| formula | case | functional | remark | result |
|---|---|---|---|---|
| bcc Mo(211) with 8.2 H atoms per nm², deposited at random and annealed | mean of 2 samples, 146 Å² surface cell | LAK + Boltzmann transport | the same calculation in r2SCAN missed its lab check | diffusivity of surface scattering, 1 - p (0 if perfectly specular) 0.604; surface-scattering contribution to the resistivity–thickness product per surface, thick-film limit, averaged over current directions 7.16 μΩ cm nm; surface-scattering contribution to the resistivity–thickness product per surface, thick-film limit, current along [11̄1̄] 6.12 μΩ cm nm; surface-scattering contribution to the resistivity–thickness product per surface, thick-film limit, current along [011̄] 8.20 μΩ cm nm |
| amorphous Ga-Zn oxide (Ga:Zn = 1:5) | Zn atom (bonded to 4 O; 4.00 Å from the defect) (the lower in coupling of 2 such) at an O vacancy holding one H (charge -1; as H on metal; the missing O was bonded to 1 Ga and 3 Zn; nearest metals Zn at 1.4 Å, Zn at 1.9 Å, Zn at 2.0 Å, Ga at 2.3 Å and Zn at 3.3 Å) | HSE06 on r²SCAN geometries | such values missed their lab check; a learned potential made the glass; it may ionize in a larger cell; metals trap two of the electrons, and in HSE06 such forms are almost never as stable as charge +1 | ⁶⁷Zn quadrupolar coupling constant C_Q -25.7 MHz |